According to rev-vdW-DF2, Bi2AsSe2 (space group C2/m) has a mean atomic volume of 27.8 Å³/atom.
At the vdW-DF2 level, Cs2NaFeBr6 (space group Fm-3m) (remark: not the ground state) shows a mean atomic volume of 34.8 Å³/atom.
According to GGA-PBEsol, Sn3C2 (space group I-4m2) has a mean atomic volume of 18.2 Å³/atom.
According to HSE06 hybrid DFT, W5Nb4 (space group #139) has a mean atomic volume of 16.5 Å³/atom.
According to r2SCAN meta-GGA, CsAsCl6 (space group #166) has a mean atomic volume of 30.8 Å³/atom.
According to PET-OMAD-S (machine-learned potential), NiCoRu6Mo4 (space group #8) (uniaxially strained by -1.5% along [001]) has a mean atomic volume of 13.5 Å³/atom.
According to GGA-PBEsol, ZnCdMg2Te4 (space group #8) has a mean atomic volume of 32.0 Å³/atom.
At the PET-OMat-S (machine-learned potential) level, Ca6LiNa2N3S3 (space group #12) shows a mean atomic volume of 19.5 Å³/atom.
At the PET-OMat-S (machine-learned potential) level, Zn4Pb4Se7Te (space group #156) shows a mean atomic volume of 31.4 Å³/atom.
At the mBEEF level, CoFeTi2 (space group #123) (remark: doubtful) shows a mean atomic volume of 13.1 Å³/atom.
At the r2SCAN meta-GGA level, ordered Hf1.5Zr1.5N (space group #155) (under 6 GPa pressure) shows a mean atomic volume of 17.1 Å³/atom.
According to GGA-PBEsol, Ti3Nb4N7 (space group R-3m) has a mean atomic volume of 10.0 Å³/atom.